DFT results

BaAg2SnSe2STe (space group P1) | PBEsol | lattice parameter a: 6.562 angstrom | b-axis lattice constant: 6.488 angstrom | unit cell dimension c: 6.727 angstrom | crystal density: 5.904 g/cm3 | mean distance to the closest neighbouring atom: 2.613 angstrom | average distance between Se and its 2 nearest neighbours: 2.548 angstrom